When Ir2/Ag(111) (most stable structure located, not reacted with the substrate) is calculated with RPBE (remark: the same calculation in r2SCAN+rVV10 missed its lab check), the binding energy per atom against isolated adatoms (positive if bound) is 1.02 eV, the energy to detach one atom as an isolated adatom is 2.03 eV, the energy per atom relative to the bulk metal is 2.92 eV and the binding energy per atom against free atoms (positive if bound) is 3.61 eV.
When a H₂ molecule at an interstitial site in amorphous InGaZnO with an In:Ga:Zn ratio of 1:1:4 (void-adjacent site average, EF = E_CBM, vs. H₂(g)) is calculated with DD-PBE0 (remark: a learned potential made the glass; not checked against measurements), the formation energy (charge 0, where H2 stays whole) is 0.21 eV.